## amorphous InGaZnO4, O atom (neighbours Ga at 1.87 Å (which has 3 O), Ga at 1.91 Å (4 O), In at 2.21 Å (5 O); 1.79 Å from the defect) at an O vacancy holding one H (charge 0; as H on metal; the missing O was bonded to 3 In and 1 Ga; nearest metals Ga at 1.7 Å, In at 2.0 Å, In at 2.3 Å, In at 2.5 Å and Ga at 3.4 Å)
DFT-r2SCAN results
remark: a learned potential made the glass; this form is never the stable one in HSE06
local s spin magnetization inside the PAW sphere: 0.008 electrons
atomic p spin population (PAW sphere): 0.043 electrons

## amorphous SiO2 with 4.1 OH groups/nm², C atom (in C4H11O3Si; bonded to 3 H and C; one of 2 alike) of the adsorbed product of the step O-Si(OEt)3* + H2O → O-Si(OH)(OEt)2* + EtOH (earlier: Si(OEt)4 binds at O-H and loses OEt as EtOH), adsorbed at an areal density of 0.69/nm²
r2SCAN on r2SCAN+rVV10 geometries results
remark: one small patch, and a learned potential made the glass; the surface is metastable, as it has a lower form; the product may have lower forms
ground-state Bader charge of C: 0.06 e
Bader charge on C in the core-hole state, including the charge of the hole: -1.12 e
ΔN_Bader of the adsorbate (core-hole state minus ground state, overestimates charge transfer): 0.04

## surface reaction Ti(cyclo[CCHCHCHCHCH])(ads) → Ti(ads) + cyclo[CCHCHCHCHCH](ads) on TiN(100) (N/Ti termination)
harmonic transition-state theory on rev-vdW-DF2 results
remark: this method missed its lab check on barriers; no saddle was found on the path
base-10 logarithm of the forward reaction rate constant in s⁻¹ at 200 °C: -5.4
base-10 logarithm of the forward reaction rate constant in s⁻¹ at 300 °C: -2.0
base-10 logarithm of the forward reaction rate constant in s⁻¹ at 400 °C: 0.4

## Cl/InP(110) with 2.7 Cl atoms nm⁻² adsorbed on the originally clean surface, periodic surface cell, 1.47 nm² in area
r2SCAN+rVV10 results
remark: a rebuilt layer, which a real surface needn't reach; from a provisional projection
mean Cl-In ICOHP for added chlorine bonded to 1 In: -5.42 eV
ICOBI_avg (Cl–In) for added Cl with 1 Cl–In bonds: 0.81